Simulation summary

Ge_Ti in titanium nitride (Ti2N) (P42/mnm, no. 136) was studied in optB86b-vdW on r2SCAN geometries (remark: not checked against measurements), where its heat of solution of germanium (references: bulk Ge and bulk Ti) equals 3.52 eV.